r²SCAN+U gives NiPd2O5 (space group Cc, monoclinic) an energy of formation of -0.7 eV/atom.

r²SCAN+rVV10 predicts that CoAlCrBSe6 (space group P-1, triclinic) has an energy of formation of -0.6 eV/atom.